DFT results

Crystal & Symmetry & Case & Functional & Remark & Result \\
\hline
rutile TiO2 & P42/mnm & interstitial As & DFT-r2SCAN & - & minimum As–O interatomic distance in charge state +5 1.75 Å; minimum As–O interatomic distance in charge state +3 1.77 Å; minimum As–O interatomic distance in charge state +1 1.80 Å; minimum As–O interatomic distance in charge state 0 1.81 Å \\
host O atom near the interface of a-SiO$_{2}$ on a-InGaZnO$_{4}$ (model 2) & - & 0.5 Å into the amorphous InGaZnO4 from interface 1, total charge +1, reaction: O-H → H on another O, sought towards the channel's middle & HISS + transition-state theory with a kT/h prefactor & one path at one site in one model; an end point may not be fully relaxed; may include a change elsewhere in the stack; not checked against measurements & log10 of the ZPE-corrected reverse rate constant in s⁻¹ at 125 °C 7.8; log10 of the ZPE-corrected reverse rate constant in s⁻¹ at 400 °C 10.1 \\
La$_{2}$O$_{3}$ (lanthanum sesquioxide) & P$\bar{3}$m1, #164 & A-type structure, in shear on (0001) along [-12-10], other stresses relaxed & DFT-r2SCAN & the structure may change to another form before the highest stress; the indices depend on the axes' setting, which may be turned 180° about c from the usual one & lowest vibrational frequency of a small supercell strained 38.5% in shear (rigid translations removed, imaginary shown as negative) 1.07 THz \\
the aqueous reaction H3PO4 + SiBr(SiH3)3 → HBr + Si(SiH3)3(OP(O)(OH)2) & - & undissociated molecules at 1 mol/L in pure water, no explicit solvent & DLPNO-CCSD(T)/CBS//B3LYP-D4 plus ωB97M-V/SMD solvation & checked against only a few measurements & G(products) − G(reactants) at 25 °C 28.7 kJ/mol \\
cubic strontium titanium trioxide & Pm$\bar{3}$m, #221 & substitutional molybdenum on the titanium site (Mo$_{Ti}$) & DFT-r2SCAN & the spin is unsure & unpaired electron count at charge +2 0.0; unpaired electron count at charge +1 1; unpaired electron count at charge 0 2; unpaired electron count at charge -1 3; local magnetic moment on the Mo atom in charge state 0, within its PAW sphere 1.30 μB; local magnetic moment on the Mo atom in charge state -1, within its PAW sphere 1.83 μB \\
adlayer of iPr-amd on Si-terminated CoSi2(111) & - & 1.49 nm² cell, iPr-amd: N,N'-diisopropylacetamidinate & RPBE//rev-vdW-DF2 & not checked against measurements & integral formation energy per adsorbate at 0.7 nm⁻² coverage, vs. CH$_{4}$(g), NH$_{3}$(g) and H$_{2}$(g) 8.76 eV; integral formation energy per adsorbate at 1.3 nm⁻² coverage, vs. CH$_{4}$(g), NH$_{3}$(g) and H$_{2}$(g) 8.81 eV; integral formation energy per adsorbate at 2.0 nm⁻² coverage, vs. CH$_{4}$(g), NH$_{3}$(g) and H$_{2}$(g) 9.41 eV; integral formation energy per adsorbate at 2.7 nm⁻² coverage, vs. CH$_{4}$(g), NH$_{3}$(g) and H$_{2}$(g) 10.13 eV \\
amorphous-phase InGaZnO$_{4}$ & - & O atom (bonded to 2 In and 1 Zn; 2.91 Å from the defect) at an O vacancy holding two H (charge +2; as one H on metal and a hydroxyl; the missing O was bonded to 3 In and 1 Zn; nearest metals In at 2.0 Å, In at 2.3 Å, In at 2.4 Å, Zn at 2.4 Å and Zn at 3.0 Å) & LAK on r²SCAN geometries & such values missed their lab check; a learned potential made the glass & C_Q(¹⁷O) 4.73 MHz \\
polar orthorhombic Hf$_{0.5}$Zr$_{0.5}$O$_{2}$ (S.G. 29, Pca21), 3.12% O site vacancies, uncompensated & - & (111) film with ε$_{xx}$ = ε$_{yy}$ = -2% in the film plane, one quasirandom Hf$_{16}$Zr$_{16}$O$_{62}$ supercell, monodomain, index 1 for the long axis, index 3 for the polarization direction relative to fluorite & DFT-r2SCAN & not checked against measurements & piezoelectric tensor component e$_{33}$ -2.12 C/m2; piezoelectric tensor component e$_{31}$ -1.28 C/m2; piezoelectric tensor component e$_{32}$ -1.67 C/m2; piezoelectric tensor component e$_{15}$ -0.19 C/m2; piezoelectric tensor component e$_{24}$ 0.71 C/m2 \\
HfO2/SiO2 on Si0.75Ge0.25(001) strained to Si & - & Si atom (bonded to 3 Si at 2.36 to 2.38 Å and 1 Ge at 2.43 Å; 5.6 Å from the defect's centre; 1.8 Å into the Si0.75Ge0.25 from the Si0.75Ge0.25/SiO2 interface at the channel's upper face) at interstitial H (charge -1; 1.4 Å into the amorphous SiO2 from the Si0.75Ge0.25/SiO2 interface at the channel's upper face) in a stack & HSE06 ΔSCF & atoms' shifts narrowly missed their lab check; one small model of the interface; the alloy is an ordered stand-in; the frozen core made Si's shifts 12% too large in test molecules & change in the same atom's Si 2p binding energy on introducing the defect -0.30 eV \\
SiO2 on the polar faces of 4H-SiC (model 4) & - & C atom (bonded to 1 O at 1.40 Å and 3 C at 1.63 to 1.67 Å; bonded to the added O; 0.9 Å into the 4H-SiC from the interface at the Si face (0001) of 4H-SiC) at a C dangling bond (backed by three C, a C on a Si site of the top layer) with added OH (charge 0; 0.2 Å into the amorphous SiO2 from the interface at the Si face (0001) of 4H-SiC) in a stack & r²SCAN ΔSCF on HSE06 geometries & atoms' shifts narrowly missed their lab check; one small model of the interface & ΔBE(C 1s) vs. the interior average of defect-free 4H-SiC 4.24 eV \\
free-standing (100) slab of nonpolar orthorhombic (Pbcn) ZrO$_{2}$ with 6 cation layers & - & indices based on a 5.0 × 5.6 × 5.2 Å unit cell, bare surfaces & r²SCAN+rVV10 & not checked against measurements; the Pbcn crystal isn't quite a minimum; it may have no barrier to the lower form; only metastable & interlayer spacing between cation layers 1 and 2 (numbered from the surface with the higher vacuum level) 2.688 Å; interlayer spacing between cation layers 2 and 3 (numbered from the surface with the higher vacuum level) 2.593 Å; interlayer spacing between cation layers 3 and 4 (numbered from the surface with the higher vacuum level) 2.343 Å; interlayer spacing between cation layers 4 and 5 (numbered from the surface with the higher vacuum level) 2.621 Å; interlayer spacing between cation layers 5 and 6 (numbered from the surface with the higher vacuum level) 2.206 Å \\
wurtzite GaN with Gd on 33.3% of the cation sites & - & (0001) film at -2% biaxial strain, one quasi-random Ga32Gd16N48 cell & r²SCAN+rVV10 & not checked against measurements & piezoelectrically stiffened longitudinal sound velocity along the c axis 6.06 km/s \\
aqueous-phase deprotonation [Ga(C$_{2}$H$_{7}$NO)(H$_{2}$O)$_{4}$]³⁺ → [Ga(C$_{2}$H$_{7}$NO)(OH)(H$_{2}$O)$_{3}$]²⁺ + H⁺ & - & ligand, in any protonation state: ethanolamine & r²SCAN-D4/SMD//B3LYP-D4 with 12 explicit outer waters & the same calculation in ωB97M-V/SMD missed its lab check; the method's mean absolute error on like measurements is 2.6 log units & acid ionization constant (pK_a) at 25 °C 1.6 \\
the reaction RuCp(CO)2* → RuCp(CO)* + CO* on Ru(0001) & - & - & RPBE//rev-vdW-DF2 & - & activation barrier relative to the adsorbed reactant 0.16 eV \\
breakdown of CCHCHCCHC already adsorbed on nickel (111) into CCHCHC* and CHC* & - & - & harmonic transition-state theory on optB88-vdW//rev-vdW-DF2 & the same calculation in rev-vdW-DF2 missed its lab check on barriers; the barrier may be too low, as DFT didn't follow the whole path & decadic logarithm of the forward rate coefficient in s⁻¹ at 200 °C 1.1; decadic logarithm of the forward rate coefficient in s⁻¹ at 300 °C 3.2; decadic logarithm of the forward rate coefficient in s⁻¹ at 400 °C 4.7; log10 of the site-normalized backward rate constant in s⁻¹ at unit coverages, 300 °C 5.2 \\
gas-phase ion-pair formation e⁻ + AsHEt → AsEt⁺ + H⁻ + e⁻ & - & - & B2GP-PLYP-D3(BJ)//ωB97X-D3(BJ) & not checked against measurements & thermochemical threshold E$_{th}$(0 K) 10.73 eV \\
hydroxylated alpha-phase Al$_{2}$O$_{3}$ (0001) with 15.3 × 10¹⁴ bridging OH groups per cm² & - & surface O atom (bonded to H and 2 Al, and to O of the adsorbate; donating 2 H bonds to O; level with the adsorbate-free surface's top heavy atom) beside adsorbed atomic O, coverage 0.73 × 10¹⁴ cm⁻² & r²SCAN on r²SCAN+rVV10 geometries & - & Bader atomic charge q(O) in the electronic ground state -1.01 e; atoms-in-molecules (AIM) charge on O with the core vacancy present and its charge counted -0.84 e \\
ordered Ga$_{0.125}$Al$_{0.875}$N & Cm, #8 & iron interstitial (Fe$_{i}$), alloy with an ordered atomic arrangement & DFT-HSE06 & - & minimum Fe–N interatomic distance in charge state +3 1.98 Å; minimum Fe–N interatomic distance in charge state +2 2.08 Å; minimum Fe–N interatomic distance in charge state +1 2.06 Å; minimum Fe–N interatomic distance in charge state 0 1.97 Å; minimum Fe–N interatomic distance in charge state -2 1.87 Å \\
surface reaction CH$_{2}$C* + O* ⟶ CHC* + OH* on the Mo(111) slab & - & - & RPBE//rev-vdW-DF2 & not checked against measurements & surface reaction energy ΔE, each adsorbate in its own cell -0.10 eV \\
Mg in place of Ti paired with a vacancy of O at the 180° domain wall on (100) in tetragonal PbTiO3 & - & with a and b clamped to SrTiO3, charge 0, defect at (0.5, 0.5, 0.5) and (0.5, 0, 0.5) of the non-polar parent's cell, one defect per 65 Å² of wall & r²SCAN+rVV10 & not checked against measurements & E$_{bind}$ (defect–wall, positive when attractive) 0.469 eV; abs(ΔE) between the two domains 0.001 eV \\
amorphous MoO$_{3}$ with 4.1 × 10¹⁴ OH/cm² (model of Mo native oxide) & - & reaction O-H* + MoO2Cl2 → O-MoO2Cl* + HCl at a full inhibitor layer of aniline (bound by aniline + OH* → C6H6N* + H2O; 2.7 per nm²), less one molecule per cell,, lateral cell area: 1.46 nm² & optB88-vdW//r²SCAN+rVV10 & not checked against measurements; a structure isn't fully relaxed; from a constrained structure, not a true saddle; one patch of a glass that a learned potential made & activation barrier from the adsorbed state 0.93 eV \\
monoclinic hafnium(IV) oxide & P2$_{1}$/c, #14 & boron interstitial (B$_{i}$), charge -2, spin 1/2, about C1 symmetry, nucleus: O with 1 B at 1.48 Å and 3 Hf at 2.08 to 2.24 Å, 1.48 Å from the atom with the most spin & DFT-HSE06 & this charge is never the stable one & ¹⁷O A-tensor eigenvalue of smallest magnitude 1.99 MHz; ¹⁷O A-tensor eigenvalue of intermediate magnitude 2.67 MHz; ¹⁷O principal hyperfine coupling constant (largest in magnitude) -38.4 MHz; core-polarization contribution to the ¹⁷O isotropic hyperfine coupling constant 10.7 MHz \\
an isolated pair of neutral N and Br atoms & - & lowest electronic state found & scalar-relativistic r²SCAN & - & HOMO energy at 0.125 Å -3.57 eV; HOMO energy at 0.15 Å -3.52 eV; HOMO energy at 0.2 Å -2.81 eV; HOMO energy at 0.25 Å -3.11 eV; HOMO energy at 0.3 Å -3.66 eV; HOMO energy at 0.35 Å -4.09 eV \\
Al atom adsorbed on Al-terminated D022-Al$_{3}$Ta(101) & - & most stable termination, unreconstructed & RPBE + transition-state theory with r²SCAN vibrations & the same calculation in r2SCAN missed its lab check on pure metals' adatoms; this ideal face wouldn't be stable in equilibrium & lg D$_{defect}$ (D in cm²/s, 300 °C, along [010]) -8.2 \\
bare Pnma-NiSi(010) (shortest cell edge along b) & - & surface Si atom (bonded to 4 Ni and Si, and to Si of the adsorbate; 0.1 Å above the adsorbate-free surface's top heavy atom) beside reacted SiMeCl3 (split into CH3Cl2Si (on Ni and Si) and Cl (on Si)), coverage 0.89 × 10¹⁴ cm⁻² & r²SCAN ΔSCF on r²SCAN+rVV10 geometries & its lab check passed, but had no case like this; the thin slab distorts; the surface is metastable, as it has a lower form; other products may be lower & Si 2p3/2 BE (vs. E$_{F}$, one-point calibration to experiment) 99.15 eV; ΔE$_{B}$(Si 2p3/2) relative to the substrate line -0.41 eV; Si 2p3/2 CLS in the initial-state approximation, relative to the substrate peak -0.44 eV; final-state term of ΔE$_{B}$(Si 2p3/2) relative to the substrate peak 0.03 eV \\
Ru2Al3 & I4/mmm & F trapped at a vacancy of Ru & DFT-r2SCAN & not checked against measurements & log₁₀ c$_{v}$ for 50% F trapping at 100 °C (c$_{v}$ in vacancies per host atom) -42.6; log₁₀ c$_{v}$ for 50% F trapping at 400 °C (c$_{v}$ in vacancies per host atom) -23.6; log₁₀ c$_{v}$ for 50% F trapping at 800 °C (c$_{v}$ in vacancies per host atom) -14.8 \\
amorphous WO3 with 4.1 OH per nm² (a model of tungsten's native oxide) & - & reaction [C2H5O]* + MoO2Cl2 → Cl* + [C2H5O]MoO2Cl at a full inhibitor layer of ethanol (bound by EtOH + OH* → C2H5O* + H2O; 3.4 per nm²), 1.46 nm² cell & optB88-vdW//r²SCAN+rVV10 & not checked against measurements; one patch of a glass that a learned potential made & reaction energy from the separated reactants to the separated products 1.59 eV \\
gas-phase dissociation GeMeCl → GeCl + CH3 & - & - & r²SCAN-D4//ωB97X-D3(BJ) & not checked against measurements & bond strength (BDE, 0 K) 2.52 eV \\
Lu$_{5}$NiPb$_{3}$ & P6$_{3}$/mcm, #193 & r2SCAN-relaxed structure & r²SCAN with spin–orbit coupling + Boltzmann transport with a constant mean free path & the same calculation in r2SCAN missed its lab check & Hall carrier concentration n$_{H}$ at 295 K (from the magnitude of the mean R$_{H}$) 0.913 ×10²² cm⁻³; Hall mobility per nm of mean free path at 295 K 2.56 cm2/V·s \\
ordered In$_{0.75}$Al$_{0.25}$As & P$\bar{4}$3m, #215 & substitutional chlorine on the arsenic site (Cl$_{As}$), alloy with an ordered atomic arrangement & r²SCAN+rVV10 & - & minimum Cl–Al interatomic distance in charge state 0 2.24 Å; off-center displacement of Cl (charge state 0) 1.06 Å \\
O vacancy near the interface of HfO$_{2}$/SiO$_{2}$ on Si(110) & - & 3.5 Å into the amorphous HfO2 from interface 2, the first interface of SiO2 with HfO2, at a site bonded to 3 Hf, Fermi level at the VBM of Si, against O2 molecules & DFT-HSE06 & one site in one model; a nearby site is lower; a lower state of another sort isn't counted; not checked against measurements & formation energy for a defect charge of 0 6.50 eV \\
monoclinic HfO2(010) between Mo(110) electrodes & - & O atom (bonded to 2 Hf at 2.09 to 2.72 Å and 3 Mo at 2.12 to 2.16 Å; 1.4 Å outside the electrode's outer plane) in a stack & LAK ΔSCF on r²SCAN geometries & atoms' shifts narrowly missed their lab check; one small model of the interface; the shift's zero is unsure by a few tenths of an eV & core-level shift (CLS) of O 1s from its mean binding energy in (010)-oriented monoclinic HfO$_{2}$ between 3 and 5.5 Å from the metal -0.11 eV \\